Computed values

Crystal, Symmetry, Functional, Result
Cu2MgSr2, Immm, r2SCAN meta-GGA, interband ε2 (3 eV) 4.1; interband ε2 (5 eV) 2.5
CaScPd6, P4/mmm, r2SCAN meta-GGA, interband ε2 (3 eV) 12; interband ε2 (5 eV) 6.9
AuInSn, P-1, r2SCAN meta-GGA, interband ε2 (3 eV) 13; interband ε2 (5 eV) 3.6
PtMg4Sr, Pmma, r2SCAN meta-GGA, interband ε2 (3 eV) 4.9; interband ε2 (5 eV) 2.8
MoWSi4, C2/m, r2SCAN meta-GGA, interband ε2 (3 eV) 25; interband ε2 (5 eV) 25
InAu4Ba, C2/m, r2SCAN meta-GGA, interband ε2 (0.5 eV) 79; interband ε2 (0.75 eV) 51; interband ε2 (1 eV) 41; interband ε2 (1.25 eV) 34; interband ε2 (1.5 eV) 29; interband ε2 (2 eV) 14
Ag2YCa, P4/mmm, r2SCAN meta-GGA, interband ε2 (3 eV) 4.6; interband ε2 (5 eV) 4.1
ScMnCo4, F-43m, r2SCAN meta-GGA, interband ε2 (3 eV) 14; interband ε2 (5 eV) 7.2
SrPt5Ge2, Immm, r2SCAN meta-GGA, interband ε2 (0.5 eV) 46; interband ε2 (0.75 eV) 47; interband ε2 (1 eV) 37; interband ε2 (1.25 eV) 30; interband ε2 (1.5 eV) 25; interband ε2 (2 eV) 21
RhFeMnSi, F-43m, r2SCAN meta-GGA, interband ε2 (3 eV) 17; interband ε2 (5 eV) 11
La2Mg3In4, Cmce, r2SCAN meta-GGA, interband ε2 (3 eV) 12; interband ε2 (5 eV) 5.3
Zn5IrSc6, Cmmm, r2SCAN meta-GGA, interband ε2 (3 eV) 11; interband ε2 (5 eV) 9.7